formula & space group & case & method & result \\
\hline
rubidium germanium iodide & R-3c & temperature: 300 & PET-OMAD, anharmonic (SCPH) (on a structure that the potential relaxed and DFT didn't) & MLIP-based SCPH lowest static phonon frequency of the superlattice at room temperature -12 1/cm; lowest cell-doubling ω$_{static}$ (SCPH, 300 K, MLIP) -6 1/cm; static SCPH frequency of the lowest zone-center optical mode (when polar) at room temperature using an MLIP -12 1/cm; lattice anharmonicity σ from SCPH calculations at room temperature with a machine-learned force field 0.63 \\
boron phosphate & I-4 & temperature: 300 & PET-MAD, anharmonic (SCPH), on a structure that the potential relaxed and DFT didn't & MLIP-based SCPH lowest static phonon frequency of the superlattice at room temperature 86 1/cm; lowest cell-doubling ω$_{static}$ (SCPH, 300 K, MLIP) 93 1/cm; static SCPH frequency of the lowest zone-center optical mode (when polar) at room temperature using an MLIP 229 1/cm; lattice anharmonicity σ from SCPH calculations at room temperature with a machine-learned force field 0.20; SCPH phonon free energy at room temperature using a machine learning interatomic potential 104.5 meV per atom; SCPH stabilisation temperature with a machine-learned force field 0.0 K \\
HfZrF8 & P-42m & temperature: 300 & PET-MAD, anharmonic (SCPH), on a structure that the potential relaxed and DFT didn't & MLIP-based SCPH lowest static phonon frequency of the superlattice at room temperature -18 1/cm; lowest cell-doubling ω$_{static}$ (SCPH, 300 K, MLIP) 67 1/cm; lattice anharmonicity σ from SCPH calculations at room temperature with a machine-learned force field 0.24; SCPH stabilisation temperature with a machine-learned force field 550 K \\
K2BaSnTe4 & #121 & temperature: 300 & PET-OMAD, anharmonic (SCPH) (on a structure that the potential relaxed and DFT didn't) & MLIP-based SCPH lowest static phonon frequency of the superlattice at room temperature 11 1/cm; lowest cell-doubling ω$_{static}$ (SCPH, 300 K, MLIP) 14 1/cm; lattice anharmonicity σ from SCPH calculations at room temperature with a machine-learned force field 0.28; SCPH phonon free energy at room temperature using a machine learning interatomic potential -76.5 meV per atom; SCPH stabilisation temperature with a machine-learned force field 0.0 K \\
A15 PtNb$_3$ & - & temperature: 300 & PET-OMAD, anharmonic (SCPH) (on a structure that the potential relaxed and DFT didn't) & MLIP-based SCPH lowest static phonon frequency of the superlattice at room temperature 49 1/cm; lowest cell-doubling ω$_{static}$ (SCPH, 300 K, MLIP) 65 1/cm; lattice anharmonicity σ from SCPH calculations at room temperature with a machine-learned force field 0.16; SCPH phonon free energy at room temperature using a machine learning interatomic potential -34.1 meV per atom; SCPH stabilisation temperature with a machine-learned force field 0.0 K \\